Computed values

The band of the symmetric C-H stretch of CH3 bonded to O (one mode per cell) at the reacting site before the step OMe* → O* + CH3* (earlier: OMe is adsorbed alone) on clean Mo(110) (cell area 1.1 nm²) was studied in r2SCAN+rVV10, where its mean bond distance of the stretching bonds equals 1.093 Å and its interatomic force constant along the bond axis, from the Cartesian Hessian equals 30.0 eV/Å².
The band of the Si-O stretch of O bonded to Al and Si (mixed with the bend of OH bonded to Al and Si; one mode per cell) at the reacting site after the step O-SiMe3* + AlMe2(OiPr) → O-AlMe(OiPr)* + SiMe4 (earlier: SiMe3(NMe2) binds at O-H and loses NMe2 as HNMe2) on SiO2(101) (α-cristobalite, 4.9 single silanols/nm²) (cell area 1.6 nm²) was studied in DFT (PBEsol) (remark: the product may have lower forms), where its mean bond distance of the stretching bonds equals 1.595 Å.
Within DFT (PBEsol), the band of the symmetric W-F stretch of F bonded to Ru and W (one mode per cell) at the reacting site after the step WF6 → WF5* + F* on clean Ru(0001) (cell area 1.0 nm²) (remark: the product may have lower forms) is found to have a mean bond distance of the stretching bonds of 1.970 Å.
Within r2SCAN+rVV10, the band of the O-H stretch of hydrogen-bonded OH bonded to Ga and In (the higher in wavenumber of 2 such; one mode per cell) at the reacting site after the step O-H* + O-WF5* → (O)2WF4* + HF (earlier: WF6 binds at O-H and loses F as HF) on amorphous InGaZnO4 with 6.9 OH per nm² (1.2 nm² cell) (remark: one small patch, and a learned potential made the glass; the product may have lower forms) is found to have a mean bond distance of the stretching bonds of 0.975 Å, an interatomic force constant along the bond axis, from the Cartesian Hessian of 44.2 eV/Å² and a H-bond length d(H···F) of 1.90 Å.